According to TPSS, MgCdCu2 intermetallic (Fm-3m) has a calculated E_gap of 0.00 eV.

At the AM05 level, Cd2Zn2STe3 (P3m1) shows a calculated E_gap of 0.24 eV.